Simulation summary

We ran r²SCAN+rVV10 on Tl2HoYSe4 (space group P2/m) and found that its d_NN(Ho–Se) is 2.85 Å, its d_NN(Y–Se) is 2.87 Å and its d_NN(Tl–Se) is 3.28 Å.
We ran r2SCAN on Pd8Bi2As (space group C2/m, No. 12) and found that its As 4s orbital occupancy per atom is 1.6, its occupied As 4s band centre relative to E_F is -12.14 eV, its As 4p orbital occupancy per atom is 3.4 and its occupied As 4p band centre relative to E_F is -4.97 eV.
When LaNb2N4 (space group Cmcm, No. 63) is calculated with r2SCAN, the mean La Bader volume is 16.8 Å^3, the mean Nb Bader volume is 10.3 Å^3 and the mean N Bader volume is 12.5 Å^3.
We ran r2SCAN on Y2Ir4SnGe3 (space group P-4m2, No. 115) and found that its calculated bandgap energy is 0.0 eV.
We ran r2SCAN on kotoite-type Cd3(BO3)2 and found that its average QTAIM charge of Cd is 1.37 e, its average QTAIM charge of B is 2.40 e and its average QTAIM charge of O is -1.49 e.
We ran r²SCAN+U+rVV10 shifted to the HSE06 gap on TlHgV2Br8 (space group P1, No. 1) and found that its RI (long-wavelength limit) is 2.14, its high-frequency dielectric constant is 4.56, its index of refraction n for 589 nm light is 2.24, its optical anisotropy Δn in the long-wavelength limit is 0.101, its birefringence at 589 nm is 0.398 and its lowest photon energy with direct absorption coefficient α_dir ≥ 1 μm⁻¹ is 1.80 eV.
When Ba2ZnSi2O7 (space group C2/c, No. 15) is calculated with r2SCAN, the effective hole mass along a direction tilted 30° from the normal to the b–c plane is 2.0 m₀, the hole effective mass along the b axis is 3.2 m₀ and the m_h at 30° to [001] is 12 m₀.
We ran r2SCAN on Ce3PuN6 (space group P-1, No. 2) and found that its electron effective mass is 18.00 m₀.
When HfNbB4 (space group P6/mmm, No. 191) is calculated with r2SCAN, the absorption cross section per unit volume of a small sphere in water from 400 to 700 nm is 18 μm²/μm³ and the absorption cross section per unit volume of a small sphere in water from 700 to 1350 nm is 4.8 μm²/μm³.
We ran r2SCAN on HfNbSb (space group Pnma, No. 62) and found that its plasma energy ħω_p is 3.08 eV, its rms electron group velocity at E_F is 4.02 ×10⁵ m/s, its ρ_0 × λ is 22.6 ×10⁻¹⁶ Ω m², its minimum plasma energy ħω_p is 2.61 eV, its maximum plasma frequency is 3.38 eV and its ρλ along the most favorable axis is 18.9 ×10⁻¹⁶ Ω m².
When Pb2MnI6 (space group P-31m, No. 162) is calculated with r²SCAN+U+rVV10, the VB1–VB2 splitting in the spin channel of the VBM is 0.09 eV.
We ran r²SCAN+U+rVV10 on Na2CeCuCl8 (space group P-1, No. 2) and found that its DOS-weighted average of E − E_VBM over occupied Cl 3p states is -1.61 eV.